First-principles data

Crystal  Symmetry  Case  Method  Result
wolframite-type GaTaO4  P2/c  -  r²SCAN  G-modulus 95 GPa; modulus of elasticity 250 GPa
BeCu2SiTe4  I-42m, #121  -  r2SCAN+rVV10  E_f -0.17 eV/atom
Zr-Fe-Be compound Zr2Fe3Be  P63/mmc, #194  double counting: fixed, kelvin: 600  PBEsol+DMFT at 600 K with a fixed double counting  smaller of the magnetic-ion shares of the valence and conduction band edge states in DMFT, taken as 0 when no gap exists or a wide band sets it 0.0 %
LiAlO2 (lithium aluminate)  R3m, #160  -  GGA-PBE  magnetic moment per atom 0.00 μB/atom
MgCs3Br4Cl  I4/mcm, #140  -  r²SCAN  crystallographic density Dx 3.65 g/cm^3; signed distance to the hull of all other phases (positive above) 26 meV/atom; crystal binding energy relative to isolated atoms 3.16 eV/atom
barium magnesium manganese hydride BaMg2MnH8  P-3m1, #164  -  r²SCAN  average volume per atom 10.6 Å³/atom
D022 VPt3  I4/mmm  (001) surface  r²SCAN  work function φ 4.87 eV
VCaHO2  C2/c, #15  -  r²SCAN  largest local moment 1.21 μB; Js 0.00 T; E(lowest non-FM order) − E(FM) -136 meV per magnetic atom
manganese oxide Mn4O3  I222, #23  -  r²SCAN  magnetic moment per atom 0.00 μB/atom
MoIrP  P-62m  -  GGA-PBE  average volume per atom 14.2 Å³/atom
Ba2YMoO6  C2/m  -  r2SCAN+U  largest local moment 0.53 μB; Js 0.08 T; E(lowest non-FM order) − E(FM) 2 meV per magnetic atom
corundum-type titanium(III) oxide  -  double counting: fixed, kelvin: 600  PBEsol+DMFT at 600 K with a fixed double counting  smaller of the magnetic-ion shares of the valence and conduction band edge states in DMFT, taken as 0 when no gap exists or a wide band sets it 0.0 %